First-principles data

| crystal | space group | system | theory | remark | result |
|---|---|---|---|---|---|
| InGa2N3 | P3m1 | on the lattice of InAl2N3 | DFT-r2SCAN | - | average distance from each atom to its closest neighbor 1.936 Å; average of the 4 shortest interatomic distances from the Ga site 1.945 Å |
| PbCdSSe | P63mc | at 1 GPa | r2SCAN+rVV10 | - | softest optical mode frequency at q = 0 (negative if unstable) 14.30 1/cm |
| ScNbCo4 | F-43m | +2% biaxial strain in the (110) plane | DFT-PBEsol | - | cell volume per atom 13 Å3/atom |
| Pd5NiHf3Mg3 | Cmm2 | at 4 GPa | rev-vdW-DF2 | - | average DOS within approximately ±0.4 eV of the Fermi level 0.589 states/eV per atom |
| InTe | Fm-3m | -1% uniaxial strain along [111] | DFT-PBEsol | without LO-TO splitting | highest Γ-point phonon frequency 90 1/cm |
| RhLaF6 | R-3 | on the lattice of YRhF6 | DFT-PBEsol | without LO-TO splitting | highest Γ-point phonon frequency 583 1/cm |
| GaIn3P3As | Cm | +1.2% biaxial strain in the (001) plane | DFT-HSE06 | - | softest optical mode frequency at q = 0 (negative if unstable) 55.79 1/cm |
| PtPdSi4 | P4/mmm | - | PET-OMAD-S (machine-learned potential) | without LO-TO splitting | highest Γ-point phonon frequency 352 1/cm |
| Cu4Zn2Ca | I4/mmm | - | DFT-PBEsol | - | bulk modulus 99 GPa |
| ScSbTi4O11 | Cm | - | optPBE-vdW | - | orientationally averaged effective hole mass (harmonic average) 1.884 m₀ |
| Al4RhMo3 | Cmmm | - | DFT-PBEsol | without LO-TO splitting | highest Γ-point phonon frequency 396 1/cm |
| Al2BPAs2 | P3m1 | at 12 GPa | revM11 | - | theoretical electronic band gap 5.4 eV |